Calculated properties

Crystal, experiment, Method, Remark, Result
"In₀.₆₂₅Ga₀.₃₇₅As₀.₉₃₇₅P₀.₀₆₂₅/In₀.₇₅Al₀.₂₅As₀.₂₅P₀.₇₅, strained to InP (001)", -, HSE06 with spin–orbit coupling, -, electron barrier from the first layer into the second 0.550 eV; hole barrier from the first layer into the second 0.408 eV; theoretical first layer's gap 0.595 eV; theoretical second layer's gap 1.55 eV
"InGaAs (In fraction 0.5625)/Al₀.₄₃₇₅Ga₀.₅₆₂₅P₀.₁₈₇₅Sb₀.₈₁₂₅, strained to InP (001)", -, HSE06 with spin–orbit coupling, -, electron barrier from the first layer into the second 0.991 eV; hole barrier from the first layer into the second -0.438 eV; theoretical first layer's gap 0.601 eV; theoretical second layer's gap 1.15 eV
"In₀.₃₁₂₅Ga₀.₆₈₇₅As₀.₁₂₅Sb₀.₈₇₅/In₀.₅Al₀.₅As₀.₄₃₇₅Sb₀.₅₆₂₅, strained to GaSb (001)", -, HSE06 with spin–orbit coupling, -, electron barrier from the first layer into the second 0.238 eV; hole barrier from the first layer into the second 0.432 eV; theoretical first layer's gap 0.333 eV; theoretical second layer's gap 1.00 eV
"SiGe (Ge fraction 0.90625)/SiGe (Ge fraction 0.53125), strained to Si₀.₃₇₅Ge₀.₆₂₅ (001)", -, HSE06 with spin–orbit coupling, -, electron barrier from the first layer into the second -0.245 eV; hole barrier from the first layer into the second 0.358 eV; theoretical first layer's gap 0.802 eV; theoretical second layer's gap 0.914 eV
Si/Ge0.96875Sn0.03125 on Si0.93Ge0.07(110), -, HSE06 with spin–orbit coupling, -, electron barrier from the first layer into the second 0.0935 eV; hole barrier from the first layer into the second -1.12 eV; theoretical first layer's gap 1.10 eV; theoretical second layer's gap 0.0823 eV
"GaAsSb (Sb fraction 0.6875)/InAlAs (In fraction 0.125), strained to In₀.₂₅Ga₀.₇₅As (001)", -, HSE06 with spin–orbit coupling, -, electron barrier from the first layer into the second -0.0380 eV; hole barrier from the first layer into the second 1.20 eV; theoretical first layer's gap 0.727 eV; theoretical second layer's gap 1.88 eV
"InGaAs (In fraction 0.5)/InAlP (In fraction 0.6875), strained to In₀.₃₇₅Ga₀.₆₂₅As (001)", -, HSE06 with spin–orbit coupling, -, electron barrier from the first layer into the second 0.689 eV; hole barrier from the first layer into the second 0.590 eV; theoretical first layer's gap 0.708 eV; theoretical second layer's gap 1.99 eV
"MgSe/InAlP (In fraction 0.4375), strained to In₀.₃₁₂₅Ga₀.₆₈₇₅As (110)", -, HSE06 with spin–orbit coupling, this method failed a lab check: barrier for electrons, electron barrier from the first layer into the second -0.201 eV
"Si/SiGe (Ge fraction 0.1875), strained to Si₀.₇₅Ge₀.₂₅ (001)", -, HSE06 with spin–orbit coupling, -, electron barrier from the first layer into the second 0.144 eV; hole barrier from the first layer into the second -0.0983 eV; theoretical first layer's gap 0.961 eV; theoretical second layer's gap 1.01 eV
"InGaN (In fraction 0.375)/InGaN (In fraction 0.125), strained to In₀.₃₇₅Ga₀.₆₂₅N (0001)", -, HSE06 with spin–orbit coupling, -, electron barrier from the first layer into the second 0.438 eV; theoretical first layer's gap 1.87 eV; theoretical second layer's gap 2.41 eV
PbTiO3/CaSnO3 on PbTiO3(001), -, a dielectric-dependent hybrid with spin–orbit coupling, this method failed a lab check: barrier for electrons, electron barrier from the first layer into the second 0.809 eV
"GaAs/AlAs, strained to In₀.₂₅Ga₀.₇₅As (001)", "the interface of AlAs with GaAs: valence band offset = 0.4 eV (in size, (110) face, GaAs grown on AlAs, approximate, XPS); the interface of GaAs with AlAs: conduction band offset = 0.29 eV (AlAs's edge is the higher, 300 K)", HSE06 with spin–orbit coupling, -, electron barrier from the first layer into the second 0.215 eV; hole barrier from the first layer into the second 0.600 eV; theoretical first layer's gap 1.03 eV; theoretical second layer's gap 1.84 eV